Computed values

Calculations on RuCuAl4 in R-3m with PBE yield a density of states within about 0.2 eV of the Fermi level of 0.383 states/eV per atom. Calculations on the (110) Nb2WCrN2 surface in P4mm (6.5 Å film) with PBE (remark: doubtful) yield a density of states within about 0.2 eV of the Fermi level of 0.586 states/eV per atom. Calculations on HfZr2N3 in I4/mmm with rev-vdW-DF2 yield a density of states within about 0.2 eV of the Fermi level of 0.302 states/eV per atom. Calculations on the (010) surface of HfNiGeSi in P21/m (7.3 Å film) with PBEsol yield a density of states within about 0.2 eV of the Fermi level of 0.707 states/eV per atom. With PBEsol, we obtain for the (10-11) Cu2HfP2 surface in P-3m1 (8.6 Å film) a density of states within about 0.2 eV of the Fermi level of 0.438 states/eV per atom. Calculations on the (11-20) IrNi3 surface in R-3m (6.5 Å film) with r2SCAN+rVV10 yield a density of states within about 0.2 eV of the Fermi level of 1.143 states/eV per atom, a spin polarisation near the Fermi level of -57.08 % and a largest spin moment on one atom of 1.001 μB. With PBE+D3(BJ), we obtain for PdTa2S2Se4 in C2/m a density of states within about 0.2 eV of the Fermi level of 0.195 states/eV per atom. With LDA (VWN), we obtain for the (100) GaAl surface in Aem2 (9.1 Å film) (remark: doubtful) a density of states within about 0.2 eV of the Fermi level of 0.234 states/eV per atom. With PBE, we obtain for the (010) Sn5Sb surface in Cm (6.0 Å film) (remark: doubtful) a density of states within about 0.2 eV of the Fermi level of 0.432 states/eV per atom. With PBEsol, we obtain for the (111) surface of LaB6 (lanthanum hexaboride) in Pm-3m (9.5 Å film) a density of states within about 0.2 eV of the Fermi level of 0.084 states/eV per atom. Calculations on the (110) surface of beta-brass (CuZn) in Pm-3m (12.4 Å film) with PBE+D3(BJ) yield a density of states within about 0.2 eV of the Fermi level of 0.280 states/eV per atom. With WC, we obtain for the (10-10) surface of δ′-NbN in P63/mmc (5.0 Å film) a density of states within about 0.2 eV of the Fermi level of 0.603 states/eV per atom. Calculations on an atomically thin sheet of 1T'-molybdenum(IV) telluride (3 layers) with PBE+D3(BJ) yield a density of states within about 0.2 eV of the Fermi level of 0.328 states/eV per atom. Calculations on a (111)-oriented film of PdAu3 (about 9 Å thick, with Cd for the outermost Au) with PBEsol (remark: doubtful) yield a density of states within about 0.2 eV of the Fermi level of 0.402 states/eV per atom. With LDA, we obtain for an atomically thin sheet of TiSnS4 in C2/m (2 layers) (remark: doubtful) a density of states within about 0.2 eV of the Fermi level of 0.177 states/eV per atom. With r2SCAN+rVV10, we obtain for tetragonal rutile vanadium(IV) oxide (remark: doubtful) a density of states within about 0.2 eV of the Fermi level of 0.798 states/eV per atom. Calculations on HfIrSi2 in Pmn2_1 with PBE yield a density of states within about 0.2 eV of the Fermi level of 0.395 states/eV per atom. Calculations on the (110) LiMg2Ag surface in Fm-3m (9.4 Å film) with WC yield a density of states within about 0.2 eV of the Fermi level of 0.436 states/eV per atom. Calculations on orthorhombic iron tetraboride with WC yield a density of states within about 0.2 eV of the Fermi level of 0.329 states/eV per atom. With PBEsol, we obtain for the (010) HfTiSi2 surface in P2_1/m (3.7 Å film) a density of states within about 0.2 eV of the Fermi level of 0.743 states/eV per atom. Calculations on the (100) surface of Fe2Co4Ni in C2/m (9.9 Å film) with PBEsol yield a density of states within about 0.2 eV of the Fermi level of 1.093 states/eV per atom, a spin polarisation near the Fermi level of -66.02 % and a largest spin moment on one atom of 2.641 μB. Calculations on the (100) BaMg2Pb2 surface in P4/nmm (7.4 Å film) with PBE yield a density of states within about 0.2 eV of the Fermi level of 0.543 states/eV per atom. With PBE, we obtain for a (111)-oriented film of Nb (columbium) (about 10 Å thick, with Au for the outermost Nb) (remark: doubtful) a density of states within about 0.2 eV of the Fermi level of 1.073 states/eV per atom. Calculations on a sheet of VPtSSe3 in Pm (1 layer) with LDA yield a density of states within about 0.2 eV of the Fermi level of 0.559 states/eV per atom, a spin polarisation near the Fermi level of 44.45 % and a largest spin moment on one atom of 0.814 μB.